First-principles data

hexagonal octalithium silicate (Li₈SiO₆) (space group P6₃cm), (101̄0) facet, terminated by Li over LiO, from the bulk band edges by hybrid DFT (HSE06) -> electron affinity -0.80 eV
monoclinic Ca₄SiN₄ (space group P2₁/c), Ca vacancy, 4e Wyckoff site, (x, y, z) = (0.35, 0.65, 0.23) by r²SCAN with HSE06 band edges -> number of unpaired electrons in the -1 charge state 1, number of unpaired electrons in the -2 charge state 0.00
orthorhombic RbHfF₅ (space group Cmce), Ba replacing Rb by hybrid DFT (HSE06) (remark: further charges may be stable) -> E(+1/0) - E_VBM 8.49 eV, E_CBM - E(+1/0) 0.62 eV
MoSTe (space group P6₃/mmc), randomly substituted solid solution by hybrid DFT (HSE06) -> Ec(K) − E_VBM 1.46 eV
Mg2HgS3 (space group Fdd2), Hg vacancy by r²SCAN with HSE06 band edges (remark: further charges may be stable) -> number of unpaired electrons in the +4 charge state 0.00, number of unpaired electrons in the +2 charge state 0.00, number of unpaired electrons in the -1 charge state 1, number of unpaired electrons in the -2 charge state 0.00
NaZnP (space group P4/nmm), Mg on Na's site, in the growth that favours it most by r²SCAN with HSE06 band edges -> formation energy at the VBM for charge state +1 0.15 eV, formation energy at the VBM for charge state 0 1.90 eV
tetragonal YB₂C₂(101) surface (space group P4/mbm), terminated by a half layer of Y over BC by DFT (r2SCAN) -> mean of the two principal surface stresses (tension positive) 1.6 N/m
α-aluminium oxide (space group R3̄c), Ca replacing Al neighboring Ga replacing Al by hybrid DFT (HSE06) (remark: some electrons of Ca_Al–Ga_Al(-3) may be the host's own; shallow levels aren't counted) -> lowest stable charge state -3 e
rock-salt magnesia, B replacing Mg neighboring Ga replacing Mg by DFT (r2SCAN) -> metastable E(+2/+1) - E_VBM 4.45 eV, metastable E(+1/0) - E_VBM 4.06 eV, metastable E(0/−1) - E_VBM 5.10 eV
rhombohedral ZrNb₃O₆(213̄4) surface (space group R3̄), terminated by ZrNb₃O₆ over ZrNb₃O₆, from the bulk band edges by DFT (r2SCAN) -> IP 4.01 eV
tetragonal palladium(II) sulfide, Br replacing S by r²SCAN with HSE06 band edges -> E(+1/0) - E_VBM 0.83 eV, E_CBM - E(+1/0) 0.02 eV
orthorhombic disilicon dinitride oxide (Si₂ON₂) (space group Cmc2₁), F replacing N by r²SCAN with HSE06 band edges -> photoluminescence linewidth at 300 K for recombination of a conduction-band electron with the defect in charge state +2 0.92 eV